{"formula": "tetragonal W₂CoAl₅", "sg": "No. 123", "xc": "AM05", "magnetic moment [μB per atom]": 0.2}
{"formula": "CsBa2AsCl2", "sg": "P-6m2", "case": "+1.5% uniaxial strain along [11-20]", "xc": "HSE06@PBE", "theoretical smallest direct gap [eV]": 1.635}
{"formula": "CdZnW2O8", "sg": "P2", "case": "-1.2% uniaxial strain along [100]", "xc": "DFT-PBE", "volume [Å³ per atom]": 12}
{"formula": "hexagonal SrLa", "sg": "No. 187", "xc": "PET-MAD-S 1.6 (machine-learned potential)", "bulk modulus [GPa]": 16}